Computed values

## H at an interstitial site near the interface between the MoS2 monolayer and its amorphous SiO2 overlayer, 0.4 Å into the monolayer MoS2 from interface 2, bonded to 1 O at charge +1, bonded to 1 S at charge -1
HISS results
remark: one site in one model; shallow levels aren't counted
charge state of lowest formation energy for EF at the MoS2 monolayer VBM: 1 e
thermodynamically stable charge state q at EF = Ec of monolayer MoS2: -1 e